Crystal  System  Functional  Remark  Result
adsorbed Na monomer on fully H-capped Si(111) (one H per topmost Si)  -  DFT (PBEsol)  the same calculation in r2SCAN+rVV10 missed its lab check on barriers  lowest hopping diffusion barrier 0.168 eV
reaction SiH<sub>3</sub>N(CH<sub>3</sub>)<sub>2</sub>* → N(CH<sub>3</sub>)<sub>2</sub>* + SiH<sub>3</sub>* on Si-terminated Mo<sub>3</sub>Si(110) precovered with 3.7 PF<sub>3</sub> per nm²  supercell area of 1.35 nm²  harmonic transition-state theory on RPBE//rev-vdW-DF2  the layer rearranges into a higher form than its reference, and a lower one may exist; may be too fast, as any rise to the separated fragments isn't counted; the reactant is unbound in this method, so this means little  log10 of the forward rate coefficient in s⁻¹ at 200 °C -1.0; log10 of the forward rate coefficient in s⁻¹ at 300 °C 1.7; log10 of the forward rate coefficient in s⁻¹ at 400 °C 3.6
the reaction NHNH* → 2 NH* on Pt(111)  -  r2SCAN+rVV10//rev-vdW-DF2  not checked against measurements  energy change of the surface reaction, each species adsorbed on its own -1.48 eV
Ti(C6H6)2 adsorbed on Si-terminated C54-TiSi2(111) precovered with 7.7 CH3 per nm²  1.82 nm² cell  optB88-vdW//rev-vdW-DF2  the same calculation in rev-vdW-DF2 missed its lab check on clean surfaces; the surface itself rearranges; it binds differently on the clean surface  change in adsorbate binding energy from the clean surface (positive = weakened, negative = strengthened) 0.42 eV